Computed values

Task: estimate the DFT-r2SCAN result for PtIr3La2Si4 [P-4m2].
Answer: interband ε2 (0.5 eV) 45, interband ε2 (0.75 eV) 40, interband ε2 (1 eV) 36, interband ε2 (1.25 eV) 31, interband ε2 (1.5 eV) 27 and interband ε2 (2 eV) 12

Task: estimate the DFT-r2SCAN result for Ga3Ir4Co [I4/mmm].
Answer: interband ε2 (3 eV) 17 and interband ε2 (5 eV) 8.2

Task: estimate the DFT-r2SCAN result for CuRh4Ti3 [P4/mmm].
Answer: interband ε2 (0.5 eV) 48, interband ε2 (0.75 eV) 46, interband ε2 (1 eV) 35, interband ε2 (1.25 eV) 30, interband ε2 (1.5 eV) 27 and interband ε2 (2 eV) 24

Task: estimate the DFT-r2SCAN result for Y2MgAg4Al3 [P-4m2].
Answer: interband ε2 (3 eV) 8.6 and interband ε2 (5 eV) 6.4

Q: What does DFT-r2SCAN give for PdIrMg4Si2 [P-6m2]?
A: The interband ε2 (0.5 eV) is 11, the interband ε2 (0.75 eV) is 14, the interband ε2 (1 eV) is 13, the interband ε2 (1.25 eV) is 12, the interband ε2 (1.5 eV) is 12 and the interband ε2 (2 eV) is 17.

Task: estimate the DFT-r2SCAN result for Sn3Ga2In3 [P-1].
Answer: interband ε2 (3 eV) 9.9 and interband ε2 (5 eV) 2.0

Task: estimate the DFT-r2SCAN result for MgPd6Au2 [C2/m].
Answer: interband ε2 (0.5 eV) 105, interband ε2 (0.75 eV) 58, interband ε2 (1 eV) 42, interband ε2 (1.25 eV) 36, interband ε2 (1.5 eV) 26 and interband ε2 (2 eV) 18

Q: What does DFT-r2SCAN give for RhRu2YC [P4/mmm]?
A: The interband ε2 (0.5 eV) is 18, the interband ε2 (0.75 eV) is 22, the interband ε2 (1 eV) is 24, the interband ε2 (1.25 eV) is 21, the interband ε2 (1.5 eV) is 19 and the interband ε2 (2 eV) is 20.